Within hybrid DFT (HSE06), TaNbCo4 (space group P-3m1) (remark: doubtful) is found to have a formation energy of -0.10 eV per atom.

Within DFT (PBEsol), Pb<sub>3</sub>Si<sub>4</sub>C<sub>3</sub> (space group R3m) is found to have a formation energy of 0.76 eV per atom.

Cd<sub>2</sub>AlIn<sub>3</sub>Se<sub>8</sub> (space group R-3m) was studied in r2SCAN+rVV10, where its formation energy equals -0.75 eV per atom.

Within RPA@r2SCAN, TiNbSb (space group P4/nmm) is found to have a formation energy of -0.39 eV per atom.

Within PET-OMAD-S (machine-learned potential), AlGaSe2Te (space group R3m) (remark: doubtful: it includes the strain energy of another functional's geometry) is found to have a formation energy of -0.52 eV per atom.

Within DFT (r2SCAN), Ba<sub>3</sub>Sn<sub>2</sub>GeF<sub>18</sub> (space group R32) is found to have a formation energy of -3.32 eV per atom.

NbIr<sub>2</sub> (space group Fd-3m) was studied in PET-OMat-S (machine-learned potential), where its formation energy equals -0.24 eV per atom.

Within DFT (PBEsol), BaSrMnO<sub>4</sub> (space group I4mm) is found to have a formation energy of -2.50 eV per atom.